In the lab, TaLiO3 (trigonal, R3c) at ambient pressure shows a density of 7.45 g/cm³ (single crystal, 298 K). Calculations on TaLiO3 [Pnma] (under 3 GPa) with HSE yield a lattice parameter along the a axis of 5.049 Å, a unit-cell parameter b of 8.328 Å, a unit cell dimension c of 4.676 Å, a theoretical density of 7.968 g cm⁻³ and a mean nearest-neighbour distance of 1.902 Å. With HSE, we obtain for AlAsO4 [C2221] (-3% biaxial strain in the (001) plane, other dimensions held) a calculated Eg of 6.24 eV. With r²SCAN, we obtain for Hg4ZnSe2Te3 [I-4m2] (under biaxial strain of +1% in the (001) plane) an energy difference ΔE with respect to the unstrained lattice of 0.819 meV atom⁻¹ and an average in-plane normal stress (+ tensile, − compressive) of 0.416 GPa. With HSE, we obtain for Au4NiY [F-43m] (in the YPdAu4 lattice) a density of states within about 0.2 eV of the Fermi energy of 0.541 states/eV per atom. With GGA-PBEsol, we obtain for HgInO [Cmme] a density of states within about 0.2 eV of the Fermi energy of 0.344 states/eV per atom. Calculations on AmCl3 [P63/m] with GGA-PBEsol yield an arithmetic mean of the Voigt and Reuss shear moduli of 20.89 GPa, a polycrystalline Young's modulus (Hill) of 53.07 GPa, a stiffness matrix element C11 of 55.37 GPa, a stiffness matrix element C12 of 19.93 GPa, a stiffness matrix element C13 of 33.29 GPa and a stiffness matrix element C33 of 73.89 GPa. Calculations on C2H6P10S2 [P-1] with HSE06+D3(BJ) yield a calculated Eg of 0.00 eV. Calculations on Sn4CuAu4 [I-42m] with MACE-MPA-0 (machine-learned potential) (remark: without LO-TO splitting) yield an ω_max(Γ) of 178 cm-1. With HSE, we obtain for NbCsO3 [R3m] a calculated Eg of 4.83 eV. Calculations on AlB2-type TaB2 (+1.2% [11-20] uniaxial strain) with PET-MAD-S 1.6 (machine-learned potential) (remark: without LO-TO splitting) yield an ω_max(Γ) of 832 cm-1. Calculations on Y5Ge2O12 [C2/m] with BEEF-vdW yield a volume per atom of 13.1 Å^3/atom. Calculations on In2Se [C2/m] (under 4 GPa) with HSE yield a density of states within about 0.2 eV of the Fermi energy of 0.148 states/eV per atom. Calculations on InTi4As3 [P63/mmc] (under biaxial strain of +1% in the (11-20) plane) with GGA-PBEsol yield a density of states within about 0.4 eV of the Fermi energy of 0.620 states/eV per atom, an energy difference ΔE with respect to the unstrained lattice of 1.736 meV atom⁻¹ and an average in-plane normal stress (+ tensile, − compressive) of 1.700 GPa. Calculations on B7N3P3As [Imm2] (+2.4% [001] uniaxial strain, lateral dimensions fixed) with GFN1-xTB (tight binding) yield an energy difference ΔE with respect to the unstrained lattice of 6.861 meV atom⁻¹ and an axial stress under uniaxial loading (tensile positive) of 9.627 GPa. Calculations on C8H7BrO2 [P-1] (-1% biaxial strain in the (001) plane) with HSE06+D3(BJ) yield a calculated Eg of 3.33 eV. Calculations on V6WPd [Pmmm] with r²SCAN+rVV10 yield a calculated Eg of 0.00 eV. Calculations on Ti2CoO4 [Fd-3m] with MACE-MPA-0 (machine-learned potential) yield a lowest zone-centre optic mode frequency (negative when imaginary) of 125.1 cm-1. Calculations on LuLiS2 [R-3m] (under biaxial strain of -3% in the (0001) plane) with DFT-LDA yield an effective mass of electrons of 0.36 m_e. Calculations on half-Heusler NiTiGe [F-43m] (+1.6% [111] uniaxial strain) with r²SCAN yield a directionally averaged hole effective mass (harmonic mean) of 0.795 m_e, an energy difference ΔE with respect to the unstrained lattice of 2.945 meV atom⁻¹ and an axial stress under uniaxial loading (tensile positive) of 3.968 GPa. Calculations on RhNi3Y2B4C2 [C222] with MACE-MPA-0 (machine-learned potential) yield an incompressibility of 172 GPa. Calculations on InSiTe3 [P-31m] (-0.5% biaxial strain in the (0001) plane) with SevenNet-l3i5+D3(BJ) (machine-learned potential) yield a volume per atom of 30.5 Å^3/atom. Calculations on In2YKCl6 [R3] (ordered R3 structure with 60% unlike-atom pairs) with GGA-PBEsol yield a volume per atom of 32.0 Å^3/atom. Calculations on InSb [Cmcm] (under biaxial strain of -0.5% in the (010) plane) with HSE yield a density of states within about 0.4 eV of the Fermi energy of 0.317 states/eV per atom. Calculations on W6Zr7O30 [P3] with vdW-DF3-opt1 yield a volume per atom of 13.8 Å^3/atom.